First-principles data

[rVV10] 1T-SiTe2 (space group P-3m1), Mn substituting for Si, 1 in 9: substitutional energy = -0.97 eV
[r2SCAN+rVV10] SrNi2Ge (space group P63/mmc), Ag dopant on a Ni site (Ag(Ni)), 1 out of 16: substitutional energy = 0.74 eV